Task: estimate the r²SCAN result for monoclinic Sr<sub>2</sub>Mg<sub>6</sub>Al intermetallic (C2/m, No. 12).
Answer: theoretical band-gap energy 0.00 eV